Computed values

Pt1 Sn6 Sr2 (space group #164), (0001) face, 12.0 Å film / r²SCAN+SOC (remark: doubtful: the cells may differ in a second way, such as a distortion that only some of them made, so their differences needn't come from the stated change) / near-Fermi-level density of states (DOS, window half-width ≈ 0.2 eV): 0.548 states/eV per atom
Fe5Al4Si (space group P4/mmm), (110) surface, 4.0 Å film / vdW-DF2 (remark: doubtful) / near-Fermi-level density of states (DOS, window half-width ≈ 0.2 eV): 1.010 states/eV per atom